Calculated properties

At the PBE level, TiV2NbO8 (Cmmm) (-1% uniaxial strain along [100]) shows a longest distance from O to its first shell of neighbours of 2.013 Å and a mean transverse strain of 0.143 %.
At the GFN1-xTB (tight binding) level, GaP (F-43m) (on the lattice of InP) shows a shear modulus (Hill average) of 28.17 GPa, a Young's modulus (Hill average) of 64.23 GPa, an elastic constant C11 of 62.92 GPa, an elastic constant C12 of 13.14 GPa, an elastic constant C44 of 30.59 GPa and a Poisson's ratio (Hill average) of 0.140. In the lab, unstrained GaP (zincblende, F-43m) shows a shear modulus of 58 GPa (isotropic polycrystal average), a Young's modulus of 142.9 GPa (isotropic polycrystal average) and a Poisson's ratio of 0.307.
At the PBEsol level, Sr2ZrPbO6 (P4/mmm) shows a mean electron mass of 0.30 m_e.
At the PBE level, Ga2AlP3 (C222, No. 21) ((010) biaxial strain, ε = -3%) shows a lattice constant a of 5.342 Å, a lattice constant b of 16.95 Å, a lattice constant c of 5.336 Å, a density of 3.565 g/cm³, a mean distance to the nearest neighbour of 2.355 Å and a shortest distance from Al to its first shell of neighbours of 2.353 Å.